First-principles data

Al4BaO7 [No. 15] was studied in r²SCAN, where its E_f equals -3.3 eV per atom.

TaSc4P3N2 [No. 44] was studied in vdW-DF2, where its E_f equals -1.3 eV per atom.

An isolated sheet of CdPSe2S [No. 12] (1L) was studied in r²SCAN+D3(BJ), where its E_f equals -0.4 eV per atom.

Within r²SCAN, RuLiO3 [No. 12] is found to have an E_f of -1.4 eV per atom.

Within r²SCAN, BiAuTe3 [No. 36] is found to have an E_f of -0.1 eV per atom.

Within PET-MAD-S 1.6+D3(BJ) (machine-learned potential), an isolated sheet of Nb2Sn2PtS10 [No. 8] (1L) is found to have an E_f of -0.7 eV per atom.

Within vdW-DF-cx, NiTiSc [No. 62] (remark: doubtful: it includes the strain energy of another functional's geometry) is found to have an E_f of -0.4 eV per atom.

In experiments on Al2Te3 (phase not stated), the formation enthalpy is -78 kcal/mol (298 K, combustion microbomb calorimetry). Within r²SCAN, aluminium telluride [No. 109] is found to have an E_f of -0.5 eV per atom.

TiTaNi2Al2Si2 [Pmm2] was studied in DFT-LDA, where its E_f equals -0.4 eV per atom.

Sc5RhPd4 [P4/mmm] was studied in HSE (remark: doubtful: it includes the strain energy of another functional's geometry), where its E_f equals -1.1 eV per atom.

Within PET-OMat-S (machine-learned potential), Cu2Ca2SrBaN2 [No. 38] is found to have an E_f of -0.4 eV per atom.

Mn2Pt6Ni [Fmmm] was studied in GGA-PBEsol (remark: not the ground state), where its E_f equals -0.2 eV per atom.

A sheet of W2ReS4Se2 [Cm] (1 layer) was studied in rVV10, where its E_f equals -0.5 eV per atom.

An isolated sheet of Sn4MoS10 [No. 12] (1L) was studied in r²SCAN+rVV10, where its E_f equals -0.5 eV per atom.

Hg3Cd2S3Se2 [No. 44] was studied in HSE, where its E_f equals -0.5 eV per atom.

Within SCAN+rVV10, Ti4Ta3NbC8 [C2/m] (remark: doubtful: it includes the strain energy of another functional's geometry) is found to have an E_f of -0.9 eV per atom.